DFT results

PBEsol predicts that randomly distributed substitutional F on N sites in HfN [Fm3̄m] (c = 12.0/100 per lattice site, or 24% relative to N sites only) (remark: the lattice partly rebuilt itself on relaxing; a cell changed shape, which a film might not allow) has a typical F–F NN distance of 2.25 angstrom, a typical shortest F–N distance for each F atom of 2.56 angstrom, a typical shortest F–Hf distance for each F atom of 2.10 angstrom, a typical N–N NN distance of 3.12 angstrom, a typical shortest N–Hf distance for each N atom of 2.16 angstrom and a typical Hf–Hf NN distance of 3.02 angstrom.

PBEsol gives randomly placed F atoms on Ir sites in IrAl [Pm-3m] (6.1 per 100 lattice sites, or 12% of the Ir sites) (remark: many defects may have changed form on relaxing; not fully relaxed) a typical F–F NN distance of 2.98 angstrom, a typical shortest F–Ir distance for each F atom of 2.50 angstrom, a typical shortest F–Al distance for each F atom of 1.95 angstrom, a typical Ir–Ir NN distance of 2.94 angstrom, a typical shortest Ir–Al distance for each Ir atom of 2.55 angstrom and a typical Al–Al NN distance of 2.89 angstrom.